Computed values

compound & symmetry & system & functional & remark & result \\
\hline
C1 Co1 Fe2 Y1 & P4/mmm, #123 & - & SevenNet-l3i5 (machine-learned potential) & - & lowest optical phonon frequency at Γ (imaginary shown as negative) -93.16 cm-1 \\
Zr6MnAu & Pmmm & - & r2SCAN & - & electronic density of states near the Fermi level (within about 0.4 eV) 0.949 states/eV per atom; energy relative to the I4/mmm ordering -42.55 meV atom⁻¹ \\
F2 I4 K2 Pb1 & I4/mmm, #139 & - & HSE06 & - & ρ$_{calc}$ 4.157 g/cm³; average nearest-neighbor distance 2.838 Å; a-axis length 8.251 Å; c 9.751 Å; average K-site bond length (12 nearest neighbors) 3.914 Å \\
C$_{18}$H$_{10}$Cl$_{2}$As$_{2}$O$_{4}$ & P2$_{1}$/c, #14 & - & rVV10 & - & average volume per atom 11 Å³/atom \\
Al2 B2 Fe2 Pd1 & Cmmm, #65 & (001)-plane biaxial strain: -1.6% & r2SCAN & - & electronic density of states near the Fermi level (within about 0.2 eV) 0.287 states/eV per atom; electron spin polarization in an energy window around E$_{F}$ 11.44 %; largest local magnetic moment (spin contribution) 1.526 μB \\
Ag6PO5Br & F-43m & - & PBEsol & without LO-TO splitting & highest Γ-point phonon frequency 943 cm-1 \\
O8 Ti1 Zr3 & I$\bar{4}$2m, #121 & - & PET-MAD-S 1.6 (machine-learned potential) & - & average volume per atom 11 Å³/atom \\
Ba3PbO4 & Cmmm & - & MACE-MPA-0 (machine-learned potential) & - & G$_{VRH}$ 34.72 GPa; E$_{VRH}$ 89.60 GPa; Voigt-Reuss-Hill Poisson ratio ν$_{VRH}$ 0.290; aggregate compressional wave velocity V$_{P}$ 4.170 km/s; transverse sound velocity v$_{t}$ of the polycrystalline aggregate 2.267 km/s; Debye temperature derived from elastic moduli 273.0 K \\
Al4 As3 Ga1 N2 & I$\bar{4}$m2, #119 & pressurized to 12 GPa & vdW-DF-cx & - & calculated band gap E$_{g}$ 0.0 eV \\
lithium niobite (LiNbO$_{2}$) & - & [1$\bar{1}$00] axis strained uniaxially by +1.5% & PBEsol & - & hole conductivity effective mass (directional harmonic mean) 0.618 m₀; elastic strain energy 2.427 meV atom⁻¹; applied uniaxial stress (σ > 0 for tension) 5.862 GPa \\
C2 Sc2 Ti1 & C2/m, #12 & - & PBEsol & - & 589 nm reflectivity 43.53 %; n at 589 nm 2.823; optical extinction coefficient at a wavelength of 589 nm 2.320; n at 193 nm 1.558; optical extinction coefficient at a wavelength of 193 nm 1.887 \\
Ru3 W1 & Imm2, #44 & [001] axis strained uniaxially by -4.5% & r2SCAN & - & electronic density of states near the Fermi level (within about 0.2 eV) 0.764 states/eV per atom; average band velocity magnitude at E$_{F}$ 4.992 10⁵ m/s; elastic strain energy 43.29 meV atom⁻¹; applied uniaxial stress (σ > 0 for tension) -21.72 GPa \\